First-principles data

Compound & Space group & Theory & Result \\
\hline
cubic intermetallic CrAl3 & Pm-3m, #221 & DFT (r2SCAN) & 3d orbital population per Cr atom (occupied states) 5.3; barycentre of the filled part of the Cr 3d band referenced to the Fermi energy -2.17 eV; 3p orbital population per Al atom (occupied states) 2.2; barycentre of the filled part of the Al 3p band referenced to the Fermi energy -4.33 eV \\
TbPdGa2 & Cmcm & DFT (r2SCAN) & 5d orbital population per Tb atom (occupied states) 2.1; barycentre of the filled part of the Tb 5d band referenced to the Fermi energy -2.53 eV; 4d orbital population per Pd atom (occupied states) 9.2; barycentre of the filled part of the Pd 4d band referenced to the Fermi energy -3.49 eV; 4s orbital population per Ga atom (occupied states) 1.1; barycentre of the filled part of the Ga 4s band referenced to the Fermi energy -6.65 eV \\